1. Na3As-type Na3Sb (0001), 14.2 Å film: DFT-PBEsol electron affinity 2.29 eV; vs experiment: Na3Sb (P63/mmc): electron affinity 2.1 eV
2. platinum germanide Pt2Ge (P31m), neutral V_Pt (10-fold site), 27-atom cell, Ge-rich: DFT (LDA) (remark: doubtful: it includes the strain energy of another functional's geometry) formation energy 0.03 eV
3. β-Ge3N4 (P6_3/m), neutral V_Ge, 42-atom cell: DFT-PBE mean outward shift of the defect site's first shell of neighbours 0.014 Å, largest shift of a host atom 0.321 Å
4. DyLaRu6BC3 (P-6m2): DFT-PBE formation energy -0.14 eV/atom